According to r2SCAN ΔSCF on r2SCAN+rVV10 geometries, a C atom (bonded to O and Ru, and to 3 Mo of the surface) of intact adsorbed tricarbonyl(2,3-dimethylbutadiene)ruthenium on Mo(110), with half a layer of O in threefold hollows (2×1) (coverage 0.89 per nm²) (remark: its lab check passed, but had no case like this; at best metastable, as a reacted form is lower) has a C 1s binding energy (referenced to the Fermi level, calibrated to one measured line) of 284.59 eV. According to r²SCAN, a substitutional As impurity at the O site (As_O) in β-gallium(III) oxide (C2/m, No. 12) (on the O site with 3 Ga neighbours at a mean 1.87 Å, net spin 1 μB at charge +2 and 0 μB at charge +1, in a metastable form at charge +2) (remark: one charge is never the lowest (negative U); the carrier changes its orbital on the way; such barriers missed their lab check, and real ones can be far lower) has a classical barrier for electron capture at charge state +2 (configuration-coordinate diagram) of 0.43 eV and a Marcus electron-capture barrier, q = +2 of 0.69 eV. At the PBE0-D3(BJ)//ωB97X-D3(BJ) level, the gas-phase reaction Hf(CH3O)(MeCp)2(CH3) + SiH(NH2)3 → HfH(CH3O)(MeCp)2 + Si(CH3)(NH2)3 (second reactant: a molecular model of a hydride on nitride; surface modeled: silicon nitride) (remark: not checked against measurements) shows an enthalpy of reaction at 298 K of -28.4 kJ/mol. At the PBEsol ΔSCF on r2SCAN+rVV10 geometries level, a surface Zr atom (bonded to 6 O, and to N of the adsorbate; 1.3 Å below the adsorbate-free surface's top heavy atom) beside intact adsorbed pyridine on bare monoclinic ZrO2(-111) (coverage 0.75 per nm²) (remark: its lab check passed, but had no case like this; less sure for a transition metal in a compound) shows a Zr 3d5/2 core-level shift with respect to the substrate line of -0.03 eV. At the DD-r2SCAN level, Rh on Si's site in zinc-blende SiGe (F-43m) (an ordered alloy, in its lowest form at each charge) (remark: the same atoms are lower as another defect; not checked against measurements) shows a minimum principal component of the elastic dipole tensor for q = 0 (positive = expansive) of -3.8 eV, an intermediate eigenvalue of the elastic dipole tensor in charge state 0 (positive for lattice expansion) of -2.9 eV and a P1 in the 0 charge state (elastic dipole principal values ordered P1 ≥ P2 ≥ P3, positive for dilatation of the crystal) of 5.0 eV. At the r2SCAN+rVV10 on rev-vdW-DF2 geometries level, an ordered monolayer of the thiol C8H18S (R-SH → RS* + ½ H2, R = octyl) on (111) face of bare silver (3.97 molecules per nm², 2 per cell) (remark: not checked against measurements; without the metal adatoms that real thiolates bind) shows a SAM formation energy per molecule vs the unfunctionalized surface and gas-phase precursor (negative if exothermic) of -1.46 eV. According to HSE06 (relaxed in HSE06), F_i in amorphous InGaZnO4 generated with a cooling rate of 3 K/ps (at a site where it rests at charge -1 as a fluoride ion, with F bonded to In at 2.17 Å, In at 2.23 Å, Zn at 2.47 Å, Fermi level at the conduction band minimum, against ½F2) (remark: a learned potential made the glass; not checked against measurements; one site in one model) has an E^f (q = -1) of -2.95 eV. According to CCSD(T)//ωB97X-D3(BJ), the gas-phase DEA reaction HNiPr2 + e⁻ → (CH3)2CHNHCH(CH2)CH3⁻ + H (parent molecule: diisopropylamine) (remark: not checked against measurements) has a thermodynamic threshold (T = 0 K) of 3.90 eV. At the r²SCAN level, wurtzite AlN with Zr on 12.5% of the cation sites and compensating vacancies on 4.17% of the cation sites (stress-free, one quasi-random Al40Zr6N48 cell, uniform polarization reversal through the layered hexagonal structure) (remark: not checked against measurements) shows a ΔEsw (switching barrier) of 158.2 meV per formula unit, a total energy change on polarization reversal with the dopant configuration frozen of 5.2 meV per formula unit and a ½ΔP on switching, c-axis component of 117.8 μC/cm2. According to PBEsol ΔSCF on r2SCAN+rVV10 geometries, a Si atom (bonded to O and 3 C) of intact adsorbed SiMe3(OEt) on amorphous Al2O3 surface at a coverage of 7.2 OH per nm² (coverage 0.90 per nm²) (remark: not checked against measurements; one small patch, and a learned potential made the glass; the surface is metastable, as it has a lower form) has a core-level Si 2p3/2 binding-energy shift (relative to Si bonded to O and 3 C in gaseous SiMe3(OEt)) of 0.43 eV. At the transition-state theory on optB88-vdW//r2SCAN+rVV10 level, the reaction [C4H9O3P]H* + MoO2Cl2 → [C4H9O3P]MoO2Cl* + HCl at a full inhibitor layer of butylphosphonic acid (bound by BuPO3H2 + OH* → PC4H10O3* + H2O; 3.4 per nm²) on a-SiO2 with a surface OH coverage of 4.1 per nm² (1.45 nm² cell, gas at 10 Pa) (remark: not checked against measurements; a chelated product may be lower; one patch of a glass that a learned potential made; the slab has a lower form; with estimated vibrations) shows a decadic logarithm of the reverse reaction rate constant, k in s⁻¹, at 400 °C of 12.1. At the PBEsol at r2SCAN's lattice level, an interstitial H atom (H_i) in wurtzite aluminum nitride (P6_3mc, No. 186) (charge -1, C3v symmetry, local vibrational mode: the highest of 2, 2-fold degenerate) shows a mode frequency (harmonic) of 1641 cm-1. According to HSE, interstitial H near the interface of Si3N4 on the polar faces of Al0.25Ga0.75N (1.2 Å into the Al0.25Ga0.75N from interface 1, the metal face, (0001), of Al0.25Ga0.75N against Si3N4, bonded to 1 N at charge +1, bonded to 2 Al + 1 Ga at charge -1) (remark: one site in one model) has a net magnetic moment (spin only) in charge state +1 of 0.00 Bohr magnetons, a d_min of the H atom (bond to N, q = +1) of 1.01 Å and an IAO charge on the hydrogen atom (q = +1) of 0.26 e. According to collision theory for hard spheres 5 Å across, the formation of WO(SiClF2)Cl3 from WOCl4 and SiF2 via gas-phase insertion (remark: not checked against measurements; no saddle was found, and the real rate may be far lower; may be far slower at low pressure) has an upper bound on log10(k∞/cm³ molecule⁻¹ s⁻¹) at 100 °C of -9.5, an upper bound on log10(k∞/cm³ molecule⁻¹ s⁻¹) at 200 °C of -9.5, an upper bound on log10(k∞/cm³ molecule⁻¹ s⁻¹) at 300 °C of -9.4 and an upper bound on log10(k∞/cm³ molecule⁻¹ s⁻¹) at 400 °C of -9.4. At the GGA-PBEsol level, baddeleyite-type TiO2 with 6 Hf for Ti in 8 formula units (one quasi-random cell, stress-free) (remark: not checked against measurements; these methods wrongly put other TiO2 phases below rutile; the baddeleyite-type cell's phonons weren't tested) shows a total energy with respect to the rutile phase of -121.5 meV per formula unit. At the PBEsol at r2SCAN's lattice level, C on Si's site next to Pt on Si's site in diamond cubic Si (Fd-3m) (charge 0, C3v symmetry) shows a ⟨d(C–Si)⟩ (defect C, 3 neighbors, 64-site cell, 1 k-point) of 1.967 Å. According to LAK on r2SCAN geometries, an O atom (neighbours In at 2.07 Å (which has 5 O), In at 2.10 Å (5 O), In at 2.15 Å (7 O), In at 2.31 Å (5 O); 2.66 Å from the defect) at interstitial H (charge -1; as H on metal; nearest metals In at 1.9 Å, In at 2.0 Å, In at 2.8 Å, In at 2.8 Å and In at 3.1 Å) in amorphous In2O3 (remark: such values missed their lab check; a learned potential made the glass; usually not the lowest form at this charge; includes a lasting rearrangement of the glass) has a C_Q(¹⁷O) of -2.26 MHz and a ηQ of 0.81. According to r2SCAN+rVV10, tetragonal (P42/nmc) HfO2:Nb,N with Nb at a cation-site fraction of 3.12% and N at an anion-site fraction of 1.56% (stress-free, one quasi-random Hf31NbO63N cell) (remark: this method missed its lab check; functionals disagree widely) has a mean static dielectric constant at fixed strain of 78.3, a smallest principal component of the clamped static dielectric tensor of 17.2, a median principal value of the static relative permittivity tensor, constant strain of 101.0 and a highest principal static k value at fixed strain of 116.8. At the r²SCAN level, Al substituting for In, with extra H, close to the interface of amorphous Al2O3 with bixbyite-type In2O3(001) (6.6 Å into the bixbyite In2O3 from interface 1) (remark: one site in one model; one charge is only metastable; its depth differs with its charge; the same calculation in HSE06 missed its lab check) shows a position of the +3/+1 defect level above the bixbyite In2O3 valence band maximum of -0.04 eV. At the transition-state theory with Eckart tunneling on r2SCAN-D4//ωB97X-D3(BJ) level, the gas-phase reaction CH3CH2OH + Si(O)(OSiH3)3 → CH2CH2OH + Si(OH)(OSiH3)3 (second reactant: a molecular model of a non-bridging oxygen, which is an Si-O radical; surface modeled: silica) (remark: not checked against measurements; overstated, as the saddle lies below the reactants) shows a decadic logarithm of the reaction rate constant in cm³ per molecule per second at 100 °C in the high-pressure limit of -11.5, a decadic logarithm of the reaction rate constant in cm³ per molecule per second at 200 °C in the high-pressure limit of -12.6, a decadic logarithm of the reaction rate constant in cm³ per molecule per second at 300 °C in the high-pressure limit of -13.2 and a decadic logarithm of the reaction rate constant in cm³ per molecule per second at 400 °C in the high-pressure limit of -13.6. At the RPBE//rev-vdW-DF2 level, the reaction SiH2SiH2* → 2 SiH2* on Si-terminated C54-TiSi2(111) (remark: not checked against measurements) shows a reaction energy at infinite separation of the adsorbed species of -0.15 eV. At the PBE0-D3(BJ)/SMD//B3LYP-D4 level, the aqueous reaction H2O2 + Sc(OH)2(NHSc(OH)2(H2O))(H2O) → Sc(OH)2(OOH)(H2O) + Sc(OH)2(NH2)(H2O) (undissociated molecules at 1 mol/L in pure water, no explicit solvent) (remark: checked against only a few measurements) shows a Gibbs free energy of reaction at 25 °C of -52.5 kJ/mol. According to HSE06 ΔSCF, an N atom (bonded to 4 Ga at 1.91 to 2.08 Å; 2.3 Å from the defect's centre; 3.3 Å into the GaN from the interface at the N face (000-1) of GaN) at interstitial H (charge -1; 2.0 Å into the GaN from the interface at the N face (000-1) of GaN) in a stack of GaN with SiO2 films on its polar faces (remark: atoms' shifts narrowly missed their lab check; one small model of the interface) has an EB(N 1s, with defect) − EB(N 1s, same atom without defect) of -0.81 eV. At the r²SCAN level, an O atom (neighbours In at 2.08 Å (which has 4 O), In at 2.09 Å (5 O), In at 2.63 Å (6 O); 3.28 Å from the defect) at an O vacancy (charge 0; the missing O was bonded to 3 In and 1 Ga; nearest metals In at 1.9 Å, In at 2.2 Å, In at 2.5 Å, Ga at 3.1 Å and Ga at 3.5 Å) in a-In-Ga-O (cation ratio In:Ga = 3:1) (remark: such values missed their lab check; a learned potential made the glass; it may ionize in a larger cell; includes a lasting rearrangement of the glass) shows a C_Q(¹⁷O) of 4.33 MHz and a ηQ of 0.48.